DFT results

crystal & system & functional & remark & result \\
\hline
amorphous multicomponent oxide with In, Ga and Zn cations in a mole ratio of 3:2:1 & O atom (bonded to 2 In and 1 Ga; 3.78 Å from the defect) at an O vacancy holding two H (charge +2; as one H on metal and a hydroxyl; the missing O was bonded to 2 In and 2 Ga; nearest metals Ga at 1.7 Å, In at 2.3 Å, In at 2.4 Å, Ga at 2.6 Å and In at 3.5 Å) & LAK on r2SCAN geometries & such values missed their lab check; a learned potential made the glass & ¹⁷O NMR quadrupolar coupling parameter C_Q 5.18 MHz \\
amorphous In-Ga oxide (In:Ga = 2:1) & O atom (bonded to 2 In and 2 Ga at 1.91 to 2.26 Å), defect-free, quenched sample 7 & r2SCAN with semicore states & such values missed their lab check; a learned potential made the glass & ¹⁷O NMR quadrupolar coupling parameter C_Q -1.50 MHz \\
amorphous multicomponent oxide with In, Ga and Zn cations in a mole ratio of 1:2:1 & O atom (bonded to 2 In, 1 Ga and 1 Zn at 1.97 to 2.17 Å), pristine structure from quench run 8 & r2SCAN with semicore states & such values missed their lab check; a learned potential made the glass & ¹⁷O NMR quadrupolar coupling parameter C_Q 2.41 MHz \\
non-crystalline In-Ga oxide of metal composition In:Ga = 1:5 & O atom (bonded to 2 In and 2 Ga; 3.05 Å from the defect) at an O vacancy holding one H (charge +1; as H on metal; the missing O was bonded to 1 In and 2 Ga; nearest metals Ga at 1.7 Å, In at 2.1 Å, Ga at 2.3 Å, Ga at 3.2 Å and Ga at 3.4 Å) & HSE06 on r2SCAN geometries & such values missed their lab check; a learned potential made the glass & ¹⁷O NMR quadrupolar coupling parameter C_Q 2.19 MHz \\
amorphous In-Ga oxide (In:Ga = 1:1) & O atom (bonded to 3 In and 1 Ga; to 2 In and 1 Ga without the defect; 3.14 Å from the defect) at an O vacancy holding two H (charge 0; as two H on metals; the missing O was bonded to 2 In and 2 Ga; nearest metals Ga at 2.2 Å, Ga at 2.2 Å, In at 2.3 Å, In at 2.8 Å and In at 3.4 Å) & HSE06 on r2SCAN geometries & such values missed their lab check; a learned potential made the glass; the sign means little, as η is near 1 & ¹⁷O NMR quadrupolar coupling parameter C_Q 1.00 MHz \\
non-crystalline In-Zn oxide of metal composition In:Zn = 2:1 & O atom (bonded to 3 In and 1 Zn; 2.71 Å from the defect) at an O vacancy holding one H (charge -1; as H on metal; the missing O was bonded to 2 In and 2 Zn; nearest metals Zn at 2.1 Å, Zn at 2.2 Å, In at 2.5 Å, In at 2.5 Å and In at 3.2 Å) & r2SCAN & such values missed their lab check; a learned potential made the glass; the structure isn't a minimum in HSE06; it may ionize in a larger cell; metals trap two of the electrons, and in HSE06 such forms are almost never as stable as charge +1; includes a lasting rearrangement of the glass & ¹⁷O NMR quadrupolar coupling parameter C_Q -1.84 MHz; asymmetry parameter of the nuclear quadrupole interaction 0.82 \\
amorphous multicomponent oxide with In, Ga and Zn cations in a mole ratio of 2:1:3 & O atom (bonded to 3 In and 1 Ga; 3.67 Å from the defect) at interstitial H (charge +1; as a hydroxyl; nearest metals In at 2.5 Å, In at 2.6 Å, Ga at 2.6 Å, Zn at 2.7 Å and In at 2.7 Å) & LAK on r2SCAN geometries & such values missed their lab check; a learned potential made the glass & ¹⁷O NMR quadrupolar coupling parameter C_Q 3.33 MHz \\
non-crystalline Ga-Zn oxide of metal composition Ga:Zn = 1:5 & O atom (bonded to 4 Zn at 1.80 to 2.25 Å), pristine structure from quench run 3 & LAK on r2SCAN geometries & such values missed their lab check; a learned potential made the glass; the sign means little, as η is near 1 & ¹⁷O NMR quadrupolar coupling parameter C_Q 2.45 MHz \\
amorphous multicomponent oxide with In, Ga and Zn cations in a mole ratio of 1:3:2 & O atom (bonded to 2 Ga and 1 Zn; 3.36 Å from the defect) at interstitial H (charge +1; as a hydroxyl; nearest metals Ga at 2.3 Å, Zn at 2.4 Å, Zn at 2.5 Å, Zn at 2.7 Å and Ga at 2.9 Å) & HSE06 on r2SCAN geometries & such values missed their lab check; a learned potential made the glass; includes a lasting rearrangement of the glass & ¹⁷O NMR quadrupolar coupling parameter C_Q 4.33 MHz \\
amorphous multicomponent oxide with In, Ga and Zn cations in a mole ratio of 3:1:1 & O atom (bonded to 3 In and 1 Ga; 2.88 Å from the defect) at an O vacancy with one H 4.0 Å away (charge -1; as H on metal; the missing O was bonded to 2 In and 2 Zn; the metals nearest to the vacant site are Ga at 1.6 Å, In at 1.6 Å, Zn at 2.1 Å, Ga at 3.2 Å and Zn at 3.4 Å) & LAK on r2SCAN geometries & such values missed their lab check; a learned potential made the glass; it may ionize in a larger cell; metals trap two of the electrons, and in HSE06 such forms are almost never as stable as charge +1 & ¹⁷O NMR quadrupolar coupling parameter C_Q -1.78 MHz \\
amorphous In-Ga oxide (In:Ga = 3:1) & O atom (bonded to 4 In; 2.96 Å from the defect) at an O vacancy (charge +2; the missing O was bonded to 3 In and 1 Ga; nearest metals In at 2.2 Å, Ga at 2.2 Å, In at 2.3 Å, In at 2.5 Å and In at 3.3 Å) & r2SCAN & such values missed their lab check; a learned potential made the glass; the structure isn't a minimum in HSE06 & ¹⁷O NMR quadrupolar coupling parameter C_Q 2.91 MHz; asymmetry parameter of the nuclear quadrupole interaction 0.80 \\
amorphous multicomponent oxide with In, Ga and Zn cations in a mole ratio of 1:4:1 & O atom (bonded to 1 In and 2 Ga; 3.85 Å from the defect) at an O vacancy (charge +2; the missing O was bonded to 2 Ga and 1 Zn; nearest metals Zn at 2.0 Å, Ga at 2.3 Å, Ga at 2.6 Å, In at 3.0 Å and Ga at 3.7 Å) & HSE06 on r2SCAN geometries & such values missed their lab check; a learned potential made the glass; includes a lasting rearrangement of the glass & ¹⁷O NMR quadrupolar coupling parameter C_Q 2.90 MHz \\